First-principles data

DD-RSH-CAM predicts that Mn at an interstitial site in As₂Se₃ (arsenic triselenide) [C2/m] (remark: this charge state isn't settled) has a Mn–Se nearest-neighbour bond length for charge +2 of 2.68 Å and a Mn–Se nearest-neighbour bond length for charge -1 of 2.51 Å.

r²SCAN+rVV10 gives interstitial Mn in alpha-GeSe [Pnma] (remark: this charge state isn't settled) a Mn–Se nearest-neighbour bond length for charge +2 of 2.47 Å, a Mn–Se nearest-neighbour bond length for charge 0 of 2.44 Å and a Mn–Ge nearest-neighbour bond length for charge -1 of 2.43 Å.